Crystal, Case, Method, Calculated band gap [eV]
La2MgP2, "film with its surfaces parallel to the (100) planes, about 12 Å thick (on the ordered crystal's own axes)", HSE, 0.00